Computed values

With DFT-r2SCAN, we obtain for Ba₂PtAg (space group No. 59) a cell volume per atom of 32.7 Å³/atom.